First-principles data

formula, case, functional, remark, reaction barrier referenced to the separately adsorbed reactants [eV]
reaction Ir(MeCp)(cod)* + O* → Ir(cyclo[C(CH2)CHCHCHCH])(cod)* + OH* on Ir(111) precovered with 5.0 O per nm², "1.61 nm² cell, cod: 1,5-cyclooctadiene", optB88-vdW//rev-vdW-DF2, the same calculation in rev-vdW-DF2 missed its lab check on clean surfaces' barriers, 1.46
the reaction Ru(hfac)* + H* → Ru* + Hhfac* on Ru(0001), "Hhfac: hexafluoroacetylacetone (enol), hfac: hexafluoroacetylacetonate", RPBE//rev-vdW-DF2, "the barrier may be far too high, as the path may not begin at the reactant's lowest pose; an earlier saddle may be higher", 1.39
the reaction MoH2Cp2* + O* → MoH2(cyclo[CCHCHCHCH])(Cp)* + OH* on Mo(111), -, r2SCAN+rVV10//rev-vdW-DF2, "the same calculation in rev-vdW-DF2 missed its lab check; an adsorbate's ring lies on the surface, and has nearly left its metal; further bonds break past the saddle", 1.25